First-principles data

InGa3P2Sb2 (Cc, monoclinic) / GGA-PBEsol / ΔE relative to the Cmm2 configuration: 6.065 meV per atom
Li3NbS2Se2 (Cc, monoclinic), Cc-ordered, unlike-pair fraction 53% / PBE0 (remark: doubtful: it includes the strain energy of another functional's geometry) / ΔE relative to the Cmm2 configuration: 0.971 meV per atom